{"formula": "Y3Cu2In3", "sg": "P-62m", "xc": "r2SCAN meta-GGA", "spectral position of the reflectivity minimum [nm]": 430, "reflectance at the dip [%]": 44}
{"formula": "CaCeF6", "sg": "Fm-3m", "xc": "r²SCAN shifted to the HSE06 gap", "static index of refraction (electronic only)": 1.41, "electronic part of the relative permittivity (ε_el)": 1.98, "refractive index at 589 nm": 1.42, "reciprocal dispersive power": 44, "direct absorption onset at α = 1 μm⁻¹ [eV]": 5.74, "theoretical absorption onset relative to the band gap [eV]": 0.20}